Calculated properties

[r2SCAN + spin-orbit coupling] BiScO3 (C2/c, #15): valence-band spin splitting Δv = 0.00 meV, valence-band spin-splitting strength αv = 0.00 eV Å, conduction-electron spin splitting = 0.00 meV, conduction-band spin-splitting coefficient α = 0.00 eV Å
[r2SCAN + spin-orbit coupling] Rb3Na2TlBi2 (P3m1, #156): valence-band spin splitting Δv = 190 meV, conduction-electron spin splitting = 480 meV, conduction-band spin-splitting coefficient α = 1.4 eV Å
[r2SCAN + spin-orbit coupling] SrAg2SiSe2S2 (C2, #5): valence-band spin splitting Δv = 0.00 meV, conduction-electron spin splitting = 0.00 meV, conduction-band spin-splitting coefficient α = 0.07 eV Å
[r2SCAN + spin-orbit coupling] C6H5F3N2OS (Pnma, #62): valence-band spin splitting Δv = 0.00 meV, valence-band spin-splitting strength αv = 0.00 eV Å, conduction-electron spin splitting = 0.00 meV, conduction-band spin-splitting coefficient α = 0.00 eV Å